Simulation summary

hexagonal MoS2(0001) covered by monoclinic Ag2SiS3(10-1) by r2SCAN+rVV10 -> work of separation (WoS) 0.241 J/m2, closest atomic contact across the interface 2.83 Å, interface dipole (ID) 0.254 eV
orthorhombic AlInN2(010) [wurtzite (10-10)]/trigonal Se(10-10) junction by r2SCAN+rVV10 with HSE06 band edges -> VBO (AlInN2 − Se) -0.889 eV, CBO (AlInN2 − Se) 0.0514 eV
hexagonal WSe2(0001) covered by cubic Rb2S(111) by r2SCAN+rVV10 -> work of separation (WoS) 0.254 J/m2, closest atomic contact across the interface 3.60 Å, interface dipole (ID) -1.03 eV
Ti3GeO8 (101) (space group No. 21) by r²SCAN -> ionization potential (IP) 7.4 eV
monoclinic SrSiO3(11-1) covered by cubic MgPd(110) by r2SCAN+rVV10 -> closest atomic contact across the interface 1.94 Å, interface dipole (ID) 1.09 eV
cubic ZrC(100) covered by fcc Pt(111) by r2SCAN+rVV10 -> work of separation (WoS) 3.55 J/m2, closest atomic contact across the interface 2.08 Å, work function difference (Pt minus ZrC) 1.76 eV
zinc-blende AlSb(111)B covered by cubic C(111), lattice match 2 by r2SCAN+rVV10 -> closest atomic contact across the interface 2.05 Å
cubic MgSe(100) covered by hexagonal WN(10-10) by r2SCAN+rVV10 (remark: this method failed a lab check: work of separation) -> work of separation (WoS) 0.403 J/m2